Calculated properties

According to DFT-r2SCAN, Si: the Si(001) surface with 1 C, 2 F and 1 H added, and 1 Si removed, structure 02d712 has an E − E_initial of -7.81 eV.
At the DFT-r2SCAN level, HfO2: monoclinic HfO2 with 1 F, 3 O and 1 Si added, and 1 Hf removed, in charge state −1, structure 467b0a shows an E − E_initial of -0.10 eV.